Computed values

According to LAK, orthorhombic sodium antimonate (Cmcm) (-1% uniaxial strain along [010]) has an effective mass of electrons of 0.42 m0.
According to r²SCAN, tetragonal ordered Cd0.25Zn0.75O (P-4m2) has an effective mass of electrons of 0.13 m0.
At the r²SCAN level, monoclinic K4NiPdS4 (C2/m) (remark: doubtful: two programs disagree under PBEsol) shows an effective mass of electrons of 0.79 m0.
According to r²SCAN, trigonal GaAl3SbAs3 (P3m1) has an effective mass of electrons of 0.10 m0.
According to MS-PBEl, rhombohedral Ba6Mo2N6O (R-3) has an effective mass of electrons of 1.31 m0.
At the HSE06+D3 level, C20H20S2 (P-1) (at 0.5 GPa) shows an effective mass of electrons of 2.71 m0.
According to TASK, tetragonal YGaO3 (P4mm) has an effective mass of electrons of 0.40 m0.
According to r²SCAN, ilmenite-type MgGeO3 (R-3) (-1% uniaxial strain along [1-100]) has an effective mass of electrons of 0.36 m0.